Computed values

double perovskite Sr$_2$AlNbO$_6$, substitutional Pd impurity at the Nb site, 1/4 substitution / AM05 (remark: doubtful: it includes the strain energy of another functional's geometry) / substitution energy 10.1 eV
Ga4VO8 (space group C2/m), Sn substituting for Ga (4-fold site), 1 in 8 / DFT (LDA) (remark: doubtful: it includes the strain energy of another functional's geometry) / substitution energy 2.1 eV
MnFePtNi (space group Imm2), substitutional Au impurity at the Ni site, 1/8 substitution / DFT-PBEsol / substitution energy 0.8 eV
δ-WC, substitutional Mn impurity at the W site, 1/18 substitution / PET-OMat-S (machine-learned potential) / substitution energy 1.1 eV
chalcopyrite ZnGeAs$_2$ (space group I$\bar{4}$2d), substitutional Ir impurity at the Zn site, 1/8 substitution / rev-vdW-DF2 (remark: doubtful: it includes the strain energy of another functional's geometry) / substitution energy 1.2 eV
CoGa$_2$ (space group Fddd), substitutional Ni impurity at the Co site, 1/12 substitution / DFT-HSE06 / substitution energy -1.0 eV
SrPt$_4$As$_6$ (space group C2/c), substitutional S impurity at the As site (site 1 of 3), 1/24 substitution / DFT-r2SCAN / substitution energy 0.6 eV
wolframite-type ScNbO4 (space group P2/c), Ta substituting for Nb, 1 in 4 / DFT-r2SCAN (remark: doubtful) / substitution energy -0.7 eV